Calculated properties

Calculations on Br6CrMo [Fdd2] with PBE, unrelaxed yield an average altermagnetic spin splitting (PBE) of 0.113 eV, a maximum altermagnetic spin splitting (PBE) of 0.64 eV and a highest magnetic moment on any atomic site at the PBE level of 2.58 μB. Calculations on Ba4F2Fe4O9 [C2] with PBE, unrelaxed yield an average altermagnetic spin splitting (PBE) of 0.062 eV, a maximum altermagnetic spin splitting (PBE) of 0.30 eV and a highest magnetic moment on any atomic site at the PBE level of 3.39 μB. Calculations on CsMn2SSb [I4mm] with PBE, unrelaxed yield an average altermagnetic spin splitting (PBE) of 0.202 eV, a maximum altermagnetic spin splitting (PBE) of 0.57 eV and a highest magnetic moment on any atomic site at the PBE level of 3.62 μB. Calculations on CoScSn [P42/mmc] with PBE, unrelaxed yield an average altermagnetic spin splitting (PBE) of 0.000 eV, a maximum altermagnetic spin splitting (PBE) of 0.00 eV, a PBE current spin polarization along the optimal direction of 0.0 % and a highest magnetic moment on any atomic site at the PBE level of 0.00 μB. Calculations on FeVO4 [I41md] with PBE, unrelaxed yield an average altermagnetic spin splitting (PBE) of 0.171 eV, a maximum altermagnetic spin splitting (PBE) of 0.77 eV, a PBE current spin polarization along the optimal direction of 11 % and a highest magnetic moment on any atomic site at the PBE level of 3.36 μB. With PBE, unrelaxed, we obtain for AsFeNiO5 [C2/c] an average altermagnetic spin splitting (PBE) of 0.054 eV, a maximum altermagnetic spin splitting (PBE) of 0.31 eV and a highest magnetic moment on any atomic site at the PBE level of 3.59 μB. With PBE, unrelaxed, we obtain for CoF3 [C2/c] an average altermagnetic spin splitting (PBE) of 0.044 eV, a maximum altermagnetic spin splitting (PBE) of 0.21 eV and a highest magnetic moment on any atomic site at the PBE level of 2.78 μB. With PBE, unrelaxed, we obtain for Mg4Ni3O8 [I4/mmm] an average altermagnetic spin splitting (PBE) of 0.039 eV, a maximum altermagnetic spin splitting (PBE) of 0.24 eV and a highest magnetic moment on any atomic site at the PBE level of 1.33 μB. Calculations on Co2Ga5V [P42/m] with PBE, unrelaxed yield an average altermagnetic spin splitting (PBE) of 0.073 eV, a maximum altermagnetic spin splitting (PBE) of 0.50 eV, a PBE current spin polarization along the optimal direction of 26 % and a highest magnetic moment on any atomic site at the PBE level of 1.68 μB.